triclinic Ga1 In5 Mg4 (P1̄, No. 2) by PET-OMat-S (machine-learned potential) => lowest optical phonon at the zone centre (negative if imaginary) 36.29 cm⁻¹
tetragonal Mo2 Ni1 (I4/mcm, No. 140) by MACE-MPA-0 (machine-learned potential) => lowest optical phonon at the zone centre (negative if imaginary) 76.86 cm⁻¹